DFT results

When PtLaSbO6 (space group P312, no. 149) (ε_biax = -2.4% in the (10-10) plane, all other strains zero) is calculated with SevenNet-l3i5 (machine-learned potential), the energy relative to the unstrained cell is 15.47 meV/atom and the mean in-plane stress, positive in tension is -7.559 GPa.